DFT results

Q: What does r²SCAN give for trigonal Co3NiRh2 in #156 (remark: doubtful: it includes the strain energy of another functional's geometry)?
A: The heat of formation is 0.05 eV per atom.

Q: What does GGA-PBEsol give for monoclinic As2In6NPSb2 in #8?
A: The heat of formation is 0.00 eV per atom.

Task: estimate the mBEEF result for Y3PdAl3Si2 in P-62m (remark: doubtful: it includes the strain energy of another functional's geometry).
Answer: heat of formation -0.87 eV per atom

Task: estimate the GGA-PBEsol result for hexagonal CrIr5 in #189.
Answer: heat of formation -0.11 eV per atom